First-principles data

With evGW0@r2SCAN, we obtain for AuCl₃ (gold chloride) (space group P2₁/c) a photon energy at which the absorption coefficient reaches 10 μm⁻¹ of 3.884 eV, a R(589 nm) of 12.93 %, a RI at 589 nm of 2.123, an extinction coefficient k at 589 nm of 0.000, a RI at 193 nm of 2.304 and an extinction coefficient k at 193 nm of 1.517.